According to r2SCAN, HfNi2Ga on a 3C-SiC (100) substrate has an interface energy E_int of 1.08 J/m^2.

According to HSE06+SOC, an In0.25Ga0.75As0.4375P0.5625/In0.6875Ga0.3125P heterostructure, coherently strained to (110)-oriented GaAs has an electron barrier from the first layer into the second layer of -0.024 eV, a hole barrier from the first layer into the second layer of 0.125 eV, a calculated band gap Eg of the first layer of 1.592 eV and a calculated band gap Eg of the second layer of 1.693 eV.